ordered Sc0.25Al0.75N in Cm, (0 1 0) surface, 8.1 Å thick film / SevenNet-l3i5+D3(BJ) (machine-learned potential) / surface formation energy 2.1 J m-2